Calculations on gaseous c-C4H2F4 (name: 3,3,4,4-tetrafluorocyclobutene) with binary-encounter-Bethe (BEB) theory on Hartree-Fock orbitals with an ωB97M-V threshold (remark: not checked against measurements) yield an electron-impact total ionization cross section (TICS) at 12 eV of 0.0173 Å², an electron-impact total ionization cross section (TICS) at 15 eV of 0.340 Å², an electron-impact total ionization cross section (TICS) at 20 eV of 1.36 Å², an electron-impact total ionization cross section (TICS) at 30 eV of 4.35 Å², an electron-impact total ionization cross section (TICS) at 50 eV of 7.89 Å² and an electron-impact total ionization cross section (TICS) at 70 eV of 9.37 Å².
Calculations on gaseous BEt2Cl (name: chlorodiethylborane) with binary-encounter-Bethe (BEB) theory on Hartree-Fock orbitals with an ωB97M-V threshold (remark: not checked against measurements) yield an electron-impact total ionization cross section (TICS) at 12 eV of 0.215 Å², an electron-impact total ionization cross section (TICS) at 15 eV of 1.48 Å², an electron-impact total ionization cross section (TICS) at 20 eV of 5.07 Å², an electron-impact total ionization cross section (TICS) at 30 eV of 10.4 Å², an electron-impact total ionization cross section (TICS) at 50 eV of 14.9 Å² and an electron-impact total ionization cross section (TICS) at 70 eV of 15.8 Å².